Simulation summary

DFT (LDA) run on ordered HfSe1.25S0.75 in Pm, ordered, space group Pm, 33% unlike pairs (remark: doubtful: it includes the strain energy of another functional's geometry) finished: relative energy vs. the Pm ordering with 54% heteroatomic pairs = -2.566 meV atom⁻¹